Simulation summary

adsorbate-free Rh (111) facet, surface Rh atom (bonded to H and 9 Rh, and to Cl of the adsorbate; 0.1 Å above the adsorbate-free surface's top heavy atom) beside the adsorbed product of the step SiH2Cl* → SiH2* + Cl* (earlier: SiH2Cl2 dissociates at its bond to Cl), coverage 1.01 × 10¹⁴ cm⁻² by r2SCAN on r2SCAN+rVV10 geometries (remark: the product may have lower forms) -> ground-state partial charge on Rh from Bader analysis 0.11 e, atoms-in-molecules (AIM) charge on Rh with the core vacancy present and its charge counted -0.02 e